Computed values

We ran PBE on Ge4SSe2Te (#6) and found that its directionally averaged hole effective mass (harmonic mean) is 0.487 mₑ.
When W4S5Se3 (Pm) (Pm order with 35% unlike pairs) is calculated with GFN1-xTB (tight binding), the volume is 17.7 Å3/atom.
When MoAg (Cmmm) (+1.5% uniaxial strain along [100]) is calculated with AM05, the volume is 15.8 Å3/atom.
When GaIn3PSb3 (#25) ((001) biaxial strain, ε = +2.25%) is calculated with r²SCAN+D3(BJ)-ATM, the energy relative to the unstrained structure is 6.945 meV atom⁻¹ and the half-trace of the in-plane stress tensor (compression negative) is 1.511 GPa.
When lacunar spinel AlMo4S8 (#216) is calculated with r2SCAN, the mean density of states in a window of roughly ±0.4 eV centred on E_F is 0.529 states/eV per atom.
We ran r²SCAN+D3(BJ) on Ga2Sc2YN5 (#44) (+0.8% axial strain in the [001] direction) and found that its CBM effective mass is 0.36 mₑ.
When ZnSn7O8 (#25) ((001) biaxial strain, ε = -0.5%) is calculated with r²SCAN+D3(BJ), the volume is 17.0 Å3/atom.
We ran PBEsol on TiLu2MgO6 (#123) and found that its volume is 11.0 Å3/atom.